Compound; Space group; System; Functional; Remark; Result
Zr; P6₃/mmc; vacancy-mediated Nb diffusion, substitutional on the Zr site, paired with V_Zr; PBEsol on r²SCAN geometries; the same calculation in r2SCAN missed its lab check on differences between solutes; "Q with thermal equilibrium vacancies 2.71 eV; Q at fixed vacancy concentration 0.53 eV"
NbN; P-6m2; Au migration by the vacancy mechanism, on Nb's site, paired with a vacancy of Nb, rich limits set by the pure elements or spontaneous vacancies, ignoring other compounds; optB86b-vdW on r²SCAN geometries; "the same calculation in r2SCAN missed its lab check; diffusion in real samples may be far faster"; "activation energy of diffusion with equilibrium vacancies, Nb-rich 5.88 eV; activation energy of diffusion with equilibrium vacancies, N-rich 3.21 eV"
CHf; Fm-3m; vacancy-mediated Ag diffusion, at a C lattice site with a paired C vacancy, rich limits bounded by the pure elements or by spontaneously forming vacancies, no competing compounds included; optB86b-vdW on r²SCAN geometries; "the same calculation in r2SCAN missed its lab check; diffusion in real samples may be far faster"; "activation energy of diffusion with equilibrium vacancies, Hf-rich 3.63 eV; activation energy of diffusion with equilibrium vacancies, C-rich 5.04 eV"
IrO₂; P4₂/mnm; vacancy-mediated Re diffusion, at an Ir lattice site with a paired Ir vacancy, rich limits bounded by the pure elements or by spontaneously forming vacancies, no competing compounds included; RPBE on r²SCAN geometries; "the same calculation in r2SCAN missed its lab check; a lower path may be missing; diffusion in real samples may be far faster"; "activation energy of diffusion with equilibrium vacancies, Ir-rich 5.57 eV; activation energy of diffusion with equilibrium vacancies, O-rich 3.74 eV"
Al₂Pt; Fm-3m; vacancy-mediated Au diffusion, at an Al lattice site with a paired Al vacancy, rich limits bounded by the pure elements or by spontaneously forming vacancies, no competing compounds included; RPBE on r²SCAN geometries; "the same calculation in r2SCAN missed its lab check; an upper bound; diffusion in real samples may be far faster"; "activation energy of diffusion with equilibrium vacancies, Pt-rich 1.57 eV; activation energy of diffusion with equilibrium vacancies, Al-rich 2.89 eV"
ZrSi2; Cmcm; Cu migration by the vacancy mechanism, on Si's site, paired with a vacancy of Si, axes c < a < b, rich limits set by the pure elements or spontaneous vacancies, ignoring other compounds; PBEsol on r²SCAN geometries; "the same calculation in r2SCAN missed its lab check; diffusion in real samples may be far faster"; "activation energy of diffusion with equilibrium vacancies, Zr-rich 1.49 eV; activation energy of diffusion with equilibrium vacancies, Si-rich 2.62 eV"
V2AlC; P63/mmc; Pt migration by the vacancy mechanism, on Al's site, paired with a vacancy of Al; RPBE on r²SCAN geometries; "the same calculation in r2SCAN missed its lab check; diffusion in real samples may be far faster"; equilibrium-vacancy diffusion activation energy with μ_Al set to bulk Al 3.57 eV
TaN; P-6m2; Be migration by the vacancy mechanism, on N's site, paired with a vacancy of N, rich limits set by the pure elements or spontaneous vacancies, ignoring other compounds; DFT-r2SCAN; "this method missed its lab check; may not be converged with the cell's size; diffusion in real samples may be far faster"; "activation energy of diffusion with equilibrium vacancies, Ta-rich 5.55 eV; activation energy of diffusion with equilibrium vacancies, N-rich 8.20 eV"
CNb; Fm-3m; vacancy-mediated Ga diffusion, at a Nb lattice site with a paired Nb vacancy, rich limits bounded by the pure elements or by spontaneously forming vacancies, no competing compounds included; optB86b-vdW on r²SCAN geometries; "the same calculation in r2SCAN missed its lab check; diffusion in real samples may be far faster"; "activation energy of diffusion with equilibrium vacancies, Nb-rich 7.90 eV; activation energy of diffusion with equilibrium vacancies, C-rich 7.78 eV"
Ta2C; P-3m1; Li migration by the vacancy mechanism, on Ta's site, paired with a vacancy of Ta, rich limits set by the pure elements or spontaneous vacancies, ignoring other compounds; RPBE on r²SCAN geometries; "the same calculation in r2SCAN missed its lab check; diffusion in real samples may be far faster"; "activation energy of diffusion with equilibrium vacancies, Ta-rich 7.68 eV; activation energy of diffusion with equilibrium vacancies, C-rich 6.69 eV"
Al₃Ni₂; P-3m1; vacancy-mediated Li diffusion, at an Al lattice site with a paired Al vacancy, rich limits bounded by the pure elements or by spontaneously forming vacancies, no competing compounds included; RPBE on r²SCAN geometries; "the same calculation in r2SCAN missed its lab check; an upper bound; diffusion in real samples may be far faster"; "activation energy of diffusion with equilibrium vacancies, Ni-rich 2.47 eV; activation energy of diffusion with equilibrium vacancies, Al-rich 3.46 eV"
Al; Fm-3m; Co migration by the vacancy mechanism, on Al's site, paired with a vacancy of Al; RPBE on r²SCAN geometries; the same calculation in r2SCAN missed its lab check on differences between solutes; "Q with thermal equilibrium vacancies 1.84 eV; Q at fixed vacancy concentration 1.29 eV"
Mo; Im-3m; vacancy-mediated Os diffusion, substitutional on the Mo site, paired with V_Mo; optB86b-vdW on r²SCAN geometries; the same calculation in r2SCAN missed its lab check on differences between solutes; "Q with thermal equilibrium vacancies 3.70 eV; Q at fixed vacancy concentration 0.80 eV"
TiSi2; Fddd; Co migration by the vacancy mechanism, starting from Co on Si's site and a vacancy of Si, whose lowest pair has Co moved to Ti's site, axes a < b < c, rich limits set by the pure elements or spontaneous vacancies, ignoring other compounds; PBEsol on r²SCAN geometries; "the same calculation in r2SCAN missed its lab check; an upper bound; diffusion in real samples may be far faster"; "activation energy of diffusion with equilibrium vacancies, Ti-rich 2.17 eV; activation energy of diffusion with equilibrium vacancies, Si-rich 3.18 eV"
Ru2Al3; I4/mmm; Ge migration by the vacancy mechanism, on Al's site, paired with a vacancy of Al, rich limits set by the pure elements or spontaneous vacancies, ignoring other compounds; optB86b-vdW on r²SCAN geometries; "the same calculation in r2SCAN missed its lab check; an upper bound; diffusion in real samples may be far faster"; "activation energy of diffusion with equilibrium vacancies, Ru-rich 2.61 eV; activation energy of diffusion with equilibrium vacancies, Al-rich 3.72 eV"
RuSi; Pm-3m; Hf migration by the vacancy mechanism, on Ru's site, paired with a vacancy of Ru, rich limits set by the pure elements or spontaneous vacancies, ignoring other compounds; PBEsol on r²SCAN geometries; "the same calculation in r2SCAN missed its lab check; may not be converged with the cell's size; an upper bound; diffusion in real samples may be far faster"; "activation energy of diffusion with equilibrium vacancies, Ru-rich 4.80 eV; activation energy of diffusion with equilibrium vacancies, Si-rich 3.88 eV"
NNb₂; P-31m; vacancy-mediated La diffusion, at a Nb lattice site with a paired Nb vacancy, rich limits bounded by the pure elements or by spontaneously forming vacancies, no competing compounds included; optB86b-vdW on r²SCAN geometries; "the same calculation in r2SCAN missed its lab check; diffusion in real samples may be far faster"; "activation energy of diffusion with equilibrium vacancies, Nb-rich 5.82 eV; activation energy of diffusion with equilibrium vacancies, N-rich 4.25 eV"
Si₂W; I4/mmm; vacancy-mediated Nb diffusion, at a W lattice site with a paired W vacancy, rich limits bounded by the pure elements or by spontaneously forming vacancies, no competing compounds included; PBEsol on r²SCAN geometries; "the same calculation in r2SCAN missed its lab check; may not be converged with the cell's size; a structure wasn't relaxed in its final electronic state; an upper bound; diffusion in real samples may be far faster"; "activation energy of diffusion with equilibrium vacancies, W-rich 10.03 eV; activation energy of diffusion with equilibrium vacancies, Si-rich 8.69 eV"
W; Pm-3n; Fe migration by the vacancy mechanism, on W's site, paired with a vacancy of W; optB86b-vdW on r²SCAN geometries; the same calculation in r2SCAN missed its lab check on differences between solutes; "Q with thermal equilibrium vacancies 6.33 eV; Q at fixed vacancy concentration 2.72 eV"
AlNi; Pm-3m; vacancy-mediated Si diffusion, from Si_Ni plus V_Ni, ground-state pair has Si moved to the Al sublattice, rich-limit chemical potentials from the elements or vanishing vacancy formation energy, competing compounds neglected; PBEsol on r²SCAN geometries; "the same calculation in r2SCAN missed its lab check; an upper bound; diffusion in real samples may be far faster"; "activation energy of diffusion with equilibrium vacancies, Ni-rich 3.01 eV; activation energy of diffusion with equilibrium vacancies, Al-rich 1.90 eV"
TiN; Fm-3m; Bi migration by the vacancy mechanism, on Ti's site, paired with a vacancy of Ti, rich limits set by the pure elements or spontaneous vacancies, ignoring other compounds; optB86b-vdW on r²SCAN geometries; "the same calculation in r2SCAN missed its lab check; diffusion in real samples may be far faster"; "activation energy of diffusion with equilibrium vacancies, Ti-rich 5.65 eV; activation energy of diffusion with equilibrium vacancies, N-rich 3.13 eV"
AlMo₃; Pm-3n; Mo diffusion via vacancies, self-diffusion, chemical potentials bounded by the elemental phases or spontaneous vacancy formation, competing compounds not considered; DFT-r2SCAN; "this method missed its lab check; an upper bound; diffusion in real samples may be far faster"; "activation energy of diffusion with equilibrium vacancies, Mo-rich 6.89 eV; activation energy of diffusion with equilibrium vacancies, Al-rich 6.54 eV"
Ti5Si3; P63/mcm; Os migration by the vacancy mechanism, on Ti's site, paired with a vacancy of Ti, rich limits set by the pure elements or spontaneous vacancies, ignoring other compounds; PBEsol on r²SCAN geometries; "the same calculation in r2SCAN missed its lab check; diffusion in real samples may be far faster"; "activation energy of diffusion with equilibrium vacancies, Ti-rich 6.12 eV; activation energy of diffusion with equilibrium vacancies, Si-rich 4.77 eV"
MoN; Pnma; Sn migration by the vacancy mechanism, on Mo's site, paired with a vacancy of Mo, axes b < c < a, rich limits set by the pure elements or spontaneous vacancies, ignoring other compounds; optB86b-vdW on r²SCAN geometries; "the same calculation in r2SCAN missed its lab check; the perfect host can distort, which makes this less sure; a structure wasn't relaxed in its final electronic state; diffusion in real samples may be far faster"; "activation energy of diffusion with equilibrium vacancies, Mo-rich 3.09 eV; activation energy of diffusion with equilibrium vacancies, N-rich 2.01 eV"
CZr; Fm-3m; vacancy-mediated Hf diffusion, at a Zr lattice site with a paired Zr vacancy, rich limits bounded by the pure elements or by spontaneously forming vacancies, no competing compounds included; DFT-r2SCAN; "this method missed its lab check; a lower resting form isn't counted; a lower path may be missing; diffusion in real samples may be far faster"; "activation energy of diffusion with equilibrium vacancies, Zr-rich 12.35 eV; activation energy of diffusion with equilibrium vacancies, C-rich 11.20 eV"
AlCTa₂; P6₃/mmc; vacancy-mediated Fe diffusion, substitutional on the Al site, paired with V_Al; RPBE on r²SCAN geometries; "the same calculation in r2SCAN missed its lab check; diffusion in real samples may be far faster"; equilibrium-vacancy diffusion activation energy with μ_Al set to bulk Al 3.60 eV
NiSi; Pnma; Rh migration by the vacancy mechanism, starting from Rh on Si's site and a vacancy of Si, whose lowest pair has Rh moved to Ni's site, axes b < a < c, rich limits set by the pure elements or spontaneous vacancies, ignoring other compounds; optB86b-vdW on r²SCAN geometries; "the same calculation in r2SCAN missed its lab check; may not be converged with the cell's size; an upper bound; diffusion in real samples may be far faster"; "activation energy of diffusion with equilibrium vacancies, Ni-rich 1.39 eV; activation energy of diffusion with equilibrium vacancies, Si-rich 2.37 eV"
SiTi; Pnma; vacancy-mediated Ta diffusion, on the Ti site, paired with a V_Ti, axes b < c < a, rich limits from the pure elements or spontaneous vacancy formation, competing phases ignored; DFT-r2SCAN; "this method missed its lab check; diffusion in real samples may be far faster"; "activation energy of diffusion with equilibrium vacancies, Ti-rich 7.39 eV; activation energy of diffusion with equilibrium vacancies, Si-rich 5.78 eV"
MoP; P-6m2; vacancy-mediated Cr diffusion, at a Mo lattice site with a paired Mo vacancy, rich limits bounded by the pure elements or by spontaneously forming vacancies, no competing compounds included; RPBE on r²SCAN geometries; "the same calculation in r2SCAN missed its lab check; diffusion in real samples may be far faster"; "activation energy of diffusion with equilibrium vacancies, Mo-rich 5.84 eV; activation energy of diffusion with equilibrium vacancies, P-rich 4.58 eV"
VN; P-6m2; Cd migration by the vacancy mechanism, on N's site, paired with a vacancy of N, rich limits set by the pure elements or spontaneous vacancies, ignoring other compounds; optB86b-vdW on r²SCAN geometries; "the same calculation in r2SCAN missed its lab check; a structure wasn't relaxed in its final electronic state; an upper bound; diffusion in real samples may be far faster"; "activation energy of diffusion with equilibrium vacancies, V-rich 3.36 eV; activation energy of diffusion with equilibrium vacancies, N-rich 6.09 eV"
RhAl; Pm-3m; Al migration by the vacancy mechanism, self-diffusion, rich limits set by the pure elements or spontaneous vacancies, ignoring other compounds; optB86b-vdW on r²SCAN geometries; "the same calculation in r2SCAN missed its lab check; diffusion in real samples may be far faster"; "activation energy of diffusion with equilibrium vacancies, Rh-rich 1.96 eV; activation energy of diffusion with equilibrium vacancies, Al-rich 3.69 eV"
TiB2; P6/mmm; La migration by the vacancy mechanism, on Ti's site, paired with a vacancy of Ti, rich limits set by the pure elements or spontaneous vacancies, ignoring other compounds; optB86b-vdW on r²SCAN geometries; "the same calculation in r2SCAN missed its lab check; may not be converged with the cell's size; diffusion in real samples may be far faster"; "activation energy of diffusion with equilibrium vacancies, Ti-rich 10.65 eV; activation energy of diffusion with equilibrium vacancies, B-rich 7.36 eV"